First-principles data

Formula & Case & Method & Remark & Core-level Zr 3d5/2 binding energy (from the vacuum level of the adsorbate-free surface, calibrated to one measured line) [eV] \\
\hline
hydroxylated ($\bar{1}$11) face of monoclinic-phase ZrO$_2$ bearing 4.5 bridging OH groups per square nanometer & surface Zr atom (bonded to 6 O; 1.3 Å below the adsorbate-free surface's top heavy atom) beside the adsorbed product of the step O-H* + GaMe3 → O-GaMe2* + CH4, 0.75 nm⁻² coverage & HSE06 ΔSCF on r²SCAN+rVV10 geometries & its lab check passed, but had no case like this; its calibration, in a metal, may not carry over; the product may have lower forms; less sure for a transition metal in a compound & 186.55 \\